Computed values

## Rb2Ag2F13 in C2, No. 5
r2SCAN results
net spin moment: 0.06 μ_B/atom

## BaBi2O6 in P-31m, No. 162
r2SCAN+rVV10 results
net spin moment: 0.00 μ_B/atom

## Sr3Hg2Tl in P4/mmm, No. 123
r2SCAN results
net spin moment: 0.00 μ_B/atom

## BaCdSb2 in Imm2, No. 44
r2SCAN+rVV10 results
net spin moment: 0.00 μ_B/atom

## LaNiBN in P4/nmm, No. 129
r2SCAN results
net spin moment: 0.00 μ_B/atom

## TlC4N3 in P-1
r2SCAN results
net spin moment: 0.00 μ_B/atom

## GdNiSi in P-6m2, No. 187
PBE results
net spin moment: 2.40 μ_B/atom

## RbPO3 in P2_1/c, No. 14
r2SCAN results
net spin moment: 0.00 μ_B/atom

## CaYCo2O6 in Amm2
r2SCAN results
remark: the magnetic order is undecided
net spin moment: 0.10 μ_B/atom

## PbCdInF7 in Cm
HSE06 results
net spin moment: 0.00 μ_B/atom

## CsKIBr in P3m1
PBE results
net spin moment: 0.00 μ_B/atom

## Co5Pd in P4/nmm, No. 129
r2SCAN results
remark: the magnetic order is undecided
net spin moment: 1.67 μ_B/atom

## Mn2ScMoO6 in P1, No. 1
r2SCAN results
net spin moment: 0.00 μ_B/atom

## La3Mn4Al4 in I4/mmm
r2SCAN results
net spin moment: 0.00 μ_B/atom

## NaThAu2Ge2 in P-3m1
r2SCAN results
net spin moment: 0.00 μ_B/atom

## CsYZnSe3 in Cmcm, No. 63
r2SCAN results
net spin moment: 0.00 μ_B/atom